GGA-PBEsol run on Co5TaTi4 (space group P4/mmm, No. 123), (110)-oriented surface, film 8.2 angstroms in thickness finished: magnetic moment = 0.03 μB per atom
GGA-PBEsol run on RhFeS4 (space group P21/c, No. 14), (010)-oriented surface, film 11.0 angstroms in thickness finished: magnetic moment = 0.05 μB per atom
DFT-LDA run on RuCaBa2O6 (space group Fm-3m, No. 225) (remark: not the ground state) finished: magnetic moment = 0.08 μB per atom
HSE run on AuNiPd2 (space group R-3m, No. 166), (11-20)-oriented surface, film 6.9 angstroms in thickness (remark: doubtful: the cells may be in different spin or electronic states, so their differences needn't come from the stated change) finished: magnetic moment = 0.46 μB per atom